DFT results

Within r2SCAN+U+rVV10, CsNaFe2Br8 [P-1, #2] is found to have an abs(C_Q) for Na of 0.659 MHz, a max. NQR freq. (Na) of 0.330 MHz, a V_zz(Fe) of -1.53 ×10²¹ V/m² and an electric field gradient asymmetry η at the iron nucleus of 0.45.

Within r2SCAN+rVV10, CrVSe4 [P2/m, #10] is found to have an abs(C_Q) for V of 4.09 MHz and a max. NQR freq. (V) of 0.841 MHz.

Within r2SCAN+U, K2CuCoCl6 [P-1, #2] is found to have an abs(C_Q) for Cu of 63.0 MHz, a max. NQR freq. (Cu) of 31.5 MHz, a V_zz(Co) of 8.35 ×10²¹ V/m², an electric field gradient asymmetry η at the cobalt nucleus of 0.01, an abs(C_Q) for Co of 84.8 MHz and a max. NQR freq. (Co) of 18.2 MHz.

Within r2SCAN+rVV10, C5H3NO3S [Pna2_1, #33] is found to have an abs(C_Q) for S of 27.2 MHz and a max. NQR freq. (S) of 14.2 MHz.